Calculated properties

| Compound | Space group | Method | Result |
|---|---|---|---|
| trigonal LiHgCdF₆ | P312, #149 | HSE06 hybrid DFT | calculated bandgap 0.56 eV |
| Bi2PoSe2 | R3m | r²SCAN+rVV10 | energy separation ΔE to the next valence band 0.48 eV |
| TlHg2PdBr8 | P-1 | r²SCAN+rVV10 | volume 31.5 Å³ per atom |
| monoclinic BiMnTeO₆ | P2₁/c, #14 | HSE06 hybrid DFT | largest magnitude of the magnetisation integrated over one Mn-centred atomic sphere 3.31 Bohr magnetons |
| BaMo2F8 | Immm | HSE06 hybrid DFT | calculated smallest direct band-gap energy Eg,dir 4.23 eV |
| BaAg2Ga | P63/mmc | r2SCAN meta-GGA | maximum ρλ over the transport axes 66.7 ×10⁻¹⁶ Ω m² |
| BaMg2Zn3 | Cmcm | r2SCAN meta-GGA | plasma frequency 3.53 eV; vF,rms 4.72 ×10⁵ m/s; interconnect figure of merit ρλ 20.0 ×10⁻¹⁶ Ω m²; lowest Drude plasma frequency 3.40 eV; highest plasma frequency ωp in any direction 3.71 eV; ρ0λ along the best axis 18.1 ×10⁻¹⁶ Ω m² |
| Zr3Co2Ir | Cmmm | r2SCAN meta-GGA | absorption cross section per unit volume of a small sphere in water from 400 to 700 nm 12 μm²/μm³; absorption cross section per unit volume of a small sphere in water from 700 to 1350 nm 6.5 μm²/μm³ |
| orthorhombic Sr₃SnBr₈ | C222, #21 | r²SCAN+rVV10 | heat of formation -1.95 eV per atom |
| monoclinic Cs₆AlSb₃ | P2₁/m, #11 | r²SCAN+rVV10 | average electron effective mass 0.55 m₀ |
| monoclinic Pb₃Cu₂I₈ | C2/m, #12 | r²SCAN+rVV10 | number of 6s electrons per lead atom in filled states 2.0; normalized first moment of the occupied Pb 6s projected density of states about the VBM -7.45 eV; number of 6p electrons per lead atom in filled states 1.6; number of 3d electrons per copper atom in filled states 9.8; normalized first moment of the occupied Cu 3d projected density of states about the VBM -1.08 eV; number of 5p electrons per iodine atom in filled states 5.3 |
| tetragonal Mg₃MnPd₄ | P4/mmm, #123 | r2SCAN meta-GGA | average Bader volume per Mg atom 5.5 Å³; average Bader volume per Mn atom 12.3 Å³; average Bader volume per Pd atom 23.8 Å³ |